First-principles data

Q: What does r2SCAN+SOC give for a SrScSb(100) slab (space group P4/nmm, tetragonal) (6.8 Å thick film)?
A: The electronic density of states near the Fermi level (within about 0.2 eV) is 0.815 states/eV per atom.

Task: estimate the r2SCAN result for a CrSi(110) slab (space group P4/nmm, tetragonal) (10.6 Å thick film).
Answer: electronic density of states near the Fermi level (within about 0.2 eV) 0.548 states/eV per atom

Task: estimate the mBEEF result for a MgPtPd4(100) slab (space group Cmmm, orthorhombic) (7.8 Å thick film).
Answer: electronic density of states near the Fermi level (within about 0.2 eV) 1.067 states/eV per atom

Q: What does TM give for a Hf2RhAu3(110) slab (space group P4mm, tetragonal) (9.8 Å thick film)?
A: The electronic density of states near the Fermi level (within about 0.2 eV) is 0.475 states/eV per atom.

Task: estimate the LDA result for a MgY2Ga2(100) slab (space group P4/mbm, tetragonal) (3.7 Å thick film).
Answer: electronic density of states near the Fermi level (within about 0.2 eV) 1.228 states/eV per atom

Task: estimate the HSE03 result for the (110) surface of TiPd3Zn2 (space group P4/mmm) (8.1 Å film).
Answer: electronic density of states near the Fermi level (within about 0.2 eV) 0.422 states/eV per atom, spin polarization near the Fermi level 9.08 % and maximum local spin moment 1.197 μ_B

Q: What does HISS give for a VMoMnFeAl(11-20) slab (space group R3m, rhombohedral) (8.1 Å thick film)?
A: The electronic density of states near the Fermi level (within about 0.2 eV) is 0.464 states/eV per atom.

Task: estimate the PBEsol result for a Hf2Co4Ga3(001) slab (space group C2/m, monoclinic) (7.8 Å thick film).
Answer: electronic density of states near the Fermi level (within about 0.2 eV) 0.728 states/eV per atom and maximum local spin moment 0.000 μ_B